DFT results

Zr₄GaSi, slab model of the (101) surface, thickness t ≈ 8 Å (ordered-cell indices), Al substitution at the outermost Ga sites by optPBE-vdW -> average DOS within approximately ±0.2 eV of the Fermi level 0.954 states/eV per atom
CrB4 (Pnnm), (001) surface, 7.1 Å film by r²SCAN+rVV10 -> electron work function 4.82 eV
BiInSe₃ (Pnma), (010) slab, 6.1 Å thick film by r2SCAN -> computed direct band gap 1.781 eV
SrMg2Ir2, (100) film, about 11 Å thick (on the ordered crystal's own axes) by r2SCAN -> electron work function 3.76 eV
KLiZnTe₂ (C2/m), (100) slab, 6.0 Å thick film by HSE12 -> electron affinity χ 1.86 eV
Y₂Pt₄Al₃Ge (P-4m2), neutral Ge interstitial (Geᵢ), 30 atoms/cell by PBEsol -> average DOS within approximately ±0.4 eV of the Fermi level 0.465 states/eV per atom
MgCd₃SeTe₃ (Pmm2), neutral missing Te atom (v(Te)) (site 1 of 3), 32 atoms/cell by r2SCAN -> average outward relaxation of the first-neighbor shell around the defect -0.253 Å, displacement d_max of the most displaced host atom 0.906 Å
TaCuZn₂ (P4mm) by PBEsol -> C13 119.3 GPa, C33 168.6 GPa, C44 105.5 GPa, Poisson's ratio from the Hill-averaged bulk and shear moduli 0.305, vL (polycrystal) 4.562 km/s, polycrystalline transverse sound velocity 2.416 km/s